Computed values

cleavage of the B–N bond between B(NH₂)₂ and NHB(NH₂)₂ by OH⁻ (aq), cluster model of BN, explicit solvation by 3 further H2O, 1 mol dm⁻³ etchant, by an associative mechanism; ωB97M-V/SMD//B3LYP-D4 (remark: this method missed its lab check; the change with temperature is unreliable); Gibbs energy barrier at 80 °C (largest rise from the reactants or any minimum reached first): 109.0 kJ/mol; log10 of the Eyring rate per bond in s⁻¹ (80 °C, 1 mol/L of etchant): -3.2
near-interfacial O_i defect in an a-Al₂O₃/a-SiO₂ stack, 0.5 Å from interface 2 on the a-Al₂O₃ side, q = +1: 1 O + 1 Si neighbours, q = -2: 1 Al + 1 Si neighbours; HSE (remark: one site in one model; the defect moves or rebonds away from this site; this method missed its lab check); transition level above valence band of amorphous SiO2 (-1/-2): 2.61 eV; transition level below conduction band of amorphous SiO2 (-1/-2): 4.87 eV